With vdW-DF-C09, we obtain for a nanosheet of Bi2Te3 in R-3m, rhombohedral (2 layers) a cleavage energy of 0.45 J/m2. Calculations on a nanosheet of TaSe2 in P63/mmc, hexagonal (3 layers) with PBE+D3(BJ) yield a cleavage energy of 0.58 J/m2.